First-principles data

At the GGA-PBEsol level, the band of the O-H stretch of hydrogen-bonded OH bonded to Si (the higher in wavenumber of 2 such; one mode per cell) at the reacting site before the step Ge-O-H* + HfCl4 → Ge-O-HfCl3* + HCl (earlier: GeCl4 binds at O-H and loses Cl as HCl, then H2O replaces the grafted group's Cl with OH, releasing HCl (three times)) on α-cristobalite SiO2(101) with 4.9 single silanols per nm² (1.6 nm² cell) (remark: not checked against measurements) shows an IR band intensity per simulation cell (electric field along the surface normal) of 320 km/mol.

At the r²SCAN+rVV10 level, the band of the C-C stretch of CH3 bonded to C (mixed with the N-C stretch of CH2 bonded to C and N; the 3rd highest in wavenumber of 3 such; 2 modes per cell) at the reacting site after the step Hf(NEtMe)4 → Hf(NEtMe)3* + NEtMe* on bare p(2x2) Si(100) slab with buckled Si–Si dimers (cell area 1.2 nm²) (remark: not checked against measurements; the product may have lower forms) shows an IR band intensity per simulation cell (electric field along the surface normal) of 17 km/mol.

At the r²SCAN+rVV10 level, the band of the bend of OH bonded to In and Zn (the lower in wavenumber of 2 such; one mode per cell) at the reacting site after the step O-H* + O-AlMe2* → (O)2AlMe* + CH4 (earlier: AlMe3 monomer binds at O-H and loses Me as CH4) on amorphous InGaZnO4 with 6.9 OH per nm² (1.2 nm² cell) (remark: not checked against measurements; one small patch, and a learned potential made the glass; noisy force constants; the product may have lower forms; less sure, as it couples to atoms that were held) shows an IR band intensity per simulation cell (electric field along the surface normal) of 8.4 km/mol.

At the GGA-PBEsol level, the band of the rock of CH3 bonded to O (4 modes per cell) at the reacting site after the step N-H* + SiPh(OMe)3 → N-SiPh(OMe)2* + MeOH on β-Si3N4(0001) with 6.0 NH2 and 6.0 NH per nm² (1.5 nm² cell) (remark: not checked against measurements; the product may have lower forms) shows an IR band intensity per simulation cell (electric field along the surface normal) of 10 km/mol.

At the r²SCAN+rVV10 level, the band of the W-Cl stretch of Cl bonded to W (one mode per cell) at the reacting site after the step WCl4* → WCl3* + Cl* (earlier: WCl5 dissociates at its bond to Cl) on bare Ru(0001) surface (cell area 1.0 nm²) (remark: not checked against measurements; the product may have lower forms) shows an IR band intensity per simulation cell (electric field along the surface normal) of 28 km/mol.

At the rev-vdW-DF2 level, the band of the symmetric N-H stretch of NH2 bonded to two Mo (one mode per cell) at the reacting site before the step NH2* → NH* + H* (earlier: NH2 is adsorbed alone) on bare Mo(110) (1.1 nm² cell) (remark: not checked against measurements) shows an IR band intensity per simulation cell (electric field along the surface normal) of 1.0 km/mol.

According to rev-vdW-DF2, the band of the skeletal bend at CH bonded to two C and Ir (the 3rd highest in wavenumber of 4 such; one mode per cell) at the reacting site after the step RuCp2 → Ru(C5H5)* + C5H5* on Ir(111) + 1/4 ML O (fcc hollows, 2×2) (cell area 1.0 nm²) (remark: not checked against measurements; the product may have lower forms) has an IR band intensity per simulation cell (electric field along the surface normal) of 0.0 km/mol.

At the GGA-PBEsol level, the band of the symmetric Mo-O stretch of O bonded to Hf and Mo (one mode per cell) at the reacting site after the step O-H* + O-MoO2Cl* → (O)2MoO2* + HCl (earlier: MoO2Cl2 binds at O-H and loses Cl as HCl) on hydroxylated monoclinic HfO2(-111), with 2.3 terminal OH and 2.3 bridging OH per nm² (1.3 nm² cell) (remark: not checked against measurements; other bonds also changed, which the equation doesn't show; the product may have lower forms) shows an IR band intensity per simulation cell (electric field along the surface normal) of 110 km/mol.

According to r²SCAN+rVV10, the band of the symmetric N-C stretch of CH3 bonded to N (mixed with the bend of OH bonded to two Al; rock of CH3 bonded to N; one mode per cell) at the reacting site after the step O-H* + SiMe2(NMe2)2 → O-SiMe2(NMe2)* + HNMe2 on hydroxylated (0001) surface of α-Al2O3 at a bridging OH coverage of 15.3 nm⁻² (cell area 1.4 nm²) (remark: not checked against measurements; the product may have lower forms) has an IR band intensity per simulation cell (electric field along the surface normal) of 15 km/mol.